Computed values

WC run on cubic NiCu in Pm-3m (remark: doubtful) finished: density of states within about 0.2 eV of the Fermi level = 1.256 states/eV per atom
MACE-MPA-0 (machine-learned potential) run on orthorhombic GaAlN2 in Ima2 finished: volume = 11 Å³ per atom
PBE run on monoclinic GeSi5N8 in Pm, +1.6% strain along [100], no Poisson relaxation finished: uniaxial stress, positive in tension = 5.765 GPa
r2SCAN run on tetragonal CaCo11O16 in P-4m2 finished: net magnetic moment = 0.1 μB per atom
GFN1-xTB (tight binding) run on orthorhombic NbWMo2S8 in Imm2, +1% biaxial strain in (010), no Poisson relaxation (remark: doubtful: it relaxed to a cell whose proportions differ from the given one's by over 8%) finished: density of states within about 0.4 eV of the Fermi level = 0.301 states/eV per atom, energy relative to the unstrained cell = 2.188 meV/atom, mean in-plane stress, positive in tension = 1.778 GPa
PBEsol run on trigonal NaAgCl2 in P-3m1, under biaxial strain of -1.5% in the (0001) plane (remark: doubtful) finished: hole mass (harmonic mean over directions) = 1.313 m_e
PBEsol run on tetragonal TaWN2 in P4/mmm finished: volume = 10 Å³ per atom
rev-vdW-DF2 run on tetragonal PbSnH4 in P4/nmm (remark: doubtful: it includes the strain energy of another functional's geometry) finished: formation energy = 0.4 eV per atom